First-principles data

selenium (C2/m, no. 12), under 1.5 GPa by DFT-LDA (remark: doubtful: the k-mesh, or the interpolation on it, may be too coarse) => density of states at the Fermi level 0.095 states/eV per atom, mean Fermi velocity 6.091 10⁵ m/s
Zr3Sc (Pm-3m, no. 221), shear strain of +1.12% between the [110] and [001] directions by DFT-LDA => density of states at the Fermi level 1.428 states/eV per atom, energy relative to the unstrained cell 0.427 meV/atom, shear stress 0.548 GPa